DFT results

rev-vdW-DF2 gives a sheet of AgSCO3F3 [R-3] (2 layers) an ionization potential of 6.92 eV.
GGA-PBEsol predicts that a tetragonal Na₂CdGeO₄(100) slab [I4̄, No. 82] (10.3 Å slab) has an ionization potential of 6.12 eV.
r²SCAN gives a monoclinic Cs₂Zn₂STe₂(110) slab [C2/m, No. 12] (8.2 Å slab) an ionization potential of 3.98 eV.
r2SCAN+D3(BJ)-ATM predicts that an orthorhombic K₂TlCl₃(001) slab [Immm, No. 71] (13.3 Å slab) has an ionization potential of 5.13 eV.